Simulation summary

[HSE06@PBE] As2Sb2SeTe4S, sheet (remark: doubtful): electron affinity = 4.58 eV
[r2SCAN] Sr2ZnN2 (space group I4/mmm), Bi on the Sr site (Bi_Sr), 1 in every 10 substituted: substitution energy = 3.36 eV
[PBEsol] Sc2AlBiO6 (space group R3): electron effective mass = 0.78 electron masses
[PBEsol] WMo4C5 (010) surface (space group Amm2), 7.2 Å thick: density of states within about 0.2 eV of the Fermi level = 0.453 states/eV per atom
[AM05] ZrTa2C3 (space group Immm), (001) surface, 9.6 Å film (remark: doubtful: it includes the strain energy of another functional's geometry): surface energy = 4.03 J/m²
[PET-OMat-S (machine-learned potential)] Si2GeSn (space group R3m), neutral Sn on the Ge site (Sn_Ge), 52-atom supercell, elemental reference states: formation energy = 0.12 eV
[revPBE] Y2O3 (space group P21/m) (remark: doubtful: it includes the strain energy of another functional's geometry): formation energy = -3.35 eV per atom; vs experimental value: Y2O3 (Ia-3): formation enthalpy = -1905.3 kJ/mol (298 K)
[MACE-MPA-0 (machine-learned potential)] HgCdTe2 (space group I-42d): bulk modulus = 35 GPa
[LDA] rutile SnO2 (space group P42/mnm), +3% biaxial strain in the (001) plane: lattice constant a = 4.872 Å, lattice constant c = 3.137 Å; vs experimental value: unstrained SnO2 (rutile, P42/mnm): a = 4.734, c = 3.185 Å
[r2SCAN+SOC] SiSn (space group Imm2), neutral Si on the Sn site (Si_Sn) (site 2 of 3), 30-site supercell, μ_Si at the Si-rich limit (remark: doubtful: it includes the strain energy of another functional's geometry): formation energy = 0.31 eV
[PET-MAD-S 1.6 (machine-learned potential)] Mg3ZnIn2 (010) surface (space group P-62m), 5.0 Å thick: surface energy = 0.65 J/m²
[AM05] hexagonal NbB2, neutral N interstitial (N_i), 24-atom simulation cell: density of states within about 0.4 eV of the Fermi level = 0.319 states/eV per atom